Compound  Space group  System  Theory  Remark  Result
MgTa2Se4  Pnnm  -  r2SCAN  -  cell volume per atom 20.5 Å3/atom
tetragonal Li2Cu4TiWTe8  I-4m2  -  r2SCAN  -  net spin moment 0.00 Bohr magnetons per atom
orthorhombic Ba2LaGaTeSe4  Ima2  -  SCAN  -  formation energy from the elements -1.78 eV/atom
triclinic OsW2Te4  P-1  -  r2SCAN  -  mass per unit volume 9.74 g/cc; decomposition energy (negative if stable) -29 meV per atom; cohesive energy of the solid 4.87 eV/atom
pyrochlore yttrium hafnate  -  -  r2SCAN, of the electrons alone, at long wavelengths  -  optical birefringence 0.000; RI 2.049
Ti3N5  P4/nmm  -  r2SCAN  -  net spin moment 0.00 Bohr magnetons per atom
orthorhombic Cs2(NO3)Br  Pnma  -  DD-r2SCANH with spin-orbit coupling  -  theoretical band gap 6.96 eV
cubic antiperovskite Sr3SiO(110) surface  Pm-3m  -  r2SCAN+rVV10  -  work function φ 1.91 eV
CsSnBi  Cmc21  -  HSE06  -  theoretical lowest direct bandgap 0.40 eV; theoretical band gap in the presence of spin-orbit coupling 0.06 eV
trigonal Ta2Tc5Ge2  P3m1  -  r2SCAN  -  cell volume per atom 14.8 Å3/atom
orthorhombic TiSiO4 (titanium orthosilicate)  Cmmm  -  r2SCAN  -  mass per unit volume 4.26 g/cc; decomposition energy (negative if stable) 142 meV per atom; cohesive energy of the solid 6.48 eV/atom
Mg2InSbN4  I-42m  -  r2SCAN  -  cell volume per atom 13.9 Å3/atom
monoclinic AlSiO2N(010) surface  Cc  -  r2SCAN  -  surface energy per unit area 1.75 J/m2
Ca2AlTaN4  I-4  -  HSE06  -  ion-clamped dielectric constant 4.85; frequency of the lowest Γ-point optical mode 145 cm-1; highest Γ-point phonon frequency including LO–TO splitting 876 cm-1
delafossite CuNbN2(01-12) surface  -  -  r2SCAN  -  surface energy per unit area 0.66 J/m2
BeB2Se4  I-4  -  r2SCAN+rVV10  -  modulus of rigidity 63 GPa; elastic modulus 151 GPa
monoclinic BaPbV2O7  P2_1/c  start: r²SCAN  G0W0 from r2SCAN  -  lowest direct Eg^QP (G0W0 from r2SCAN) 5.09 eV; Eg,dir − Eg (G0W0 on r2SCAN) 0.01 eV
triclinic MnSi3P5  P1  -  r2SCAN  -  formation energy from the elements -0.23 eV/atom
hexagonal KAgTe  P6_3/mmc  temperature: 300  Boltzmann equation in PET-MAD, on a structure that the potential relaxed and DFT didn't  -  mean relative phonon linewidth at 300 K (BTE, machine-learning potential) 5.20 %
monoclinic HfW2O8 (hafnium tungstate)  P2  -  r2SCAN  -  formation energy from the elements -2.66 eV/atom
monoclinic CaAgI3  C2/m  -  r2SCAN  -  net spin moment 0.00 Bohr magnetons per atom
rhombohedral (NF3)(CF4)  R3m  -  HSE06  -  theoretical lowest direct bandgap 9.54 eV
NdTiNbO6  Pna21  -  r2SCANh  -  ion-clamped dielectric constant 5.07; frequency of the lowest Γ-point optical mode 4 cm-1; highest Γ-point phonon frequency including LO–TO splitting 875 cm-1
trigonal Sr3Ga2Ge4  P31m  -  r2SCAN  -  cell volume per atom 25.1 Å3/atom
monoclinic BeP2 (beryllium diphosphide)  P2_1  carriers: electrons  a model fitted to full electron-phonon transport (PBEsol, on bands fitted to HSE06's)  not converged  n-type PF_max 37 μW/(cm K²)
1T-NbS2  P-3m1  -  r2SCAN+rVV10  -  cell volume per atom 19.4 Å3/atom
hexagonal ordered RbBaSb0.5P0.5  P-6m2  element: Ba  r2SCAN, harmonic  -  lowest Γ-point optical phonon frequency (r2SCAN, negative if imaginary) -24 cm-1; r2SCAN frequency of the highest-lying Γ phonon before the LO-TO correction 130 cm-1; r2SCAN minimum phonon frequency ω_min over cell-doubling modes (< 0 if imaginary) -31 cm-1; phonon ω_min (r2SCAN, negative if imaginary, else 0) -31 cm-1; highest r2SCAN phonon frequency 182 cm-1
trigonal ordered CuGa0.5Al0.5O2  P-3m1  -  r2SCAN  -  cell volume per atom 10.4 Å3/atom
fluorite-type barium dichloride  -  -  r2SCAN+rVV10  -  modulus of rigidity 13 GPa; elastic modulus 36 GPa
trigonal ordered W0.5Mo0.5S2  P-3m1  temperature: 300  Boltzmann equation in r2SCAN+rVV10  -  r2SCAN BTE lattice thermal conductivity at 300 K, averaged over x, y and z 102.57 W/m-K; r2SCAN BTE phonon thermal conductivity κph in the direction of poorest heat conduction at 300 K 1.35 W/m-K; lattice thermal conductivity anisotropy κ_max/κ_min at 300 K (dispersion-corrected r2SCAN) 113.9; r2SCAN+vdW average phonon linewidth-to-frequency ratio at 300 K 0.2 %; fractional contribution of intermode tunnelling to κph at T = 300 K from the phonon Boltzmann equation in r2SCAN 0.12 %
monoclinic Ge4Si5O18  C2  -  DD-r2SCANH with spin-orbit coupling  -  difference between the lowest direct and fundamental band gaps (E_dir − Eg) in DD-r2SCANH 0.08 eV
trigonal InAsSe3  P3m1  -  TASK  -  theoretical band gap 1.08 eV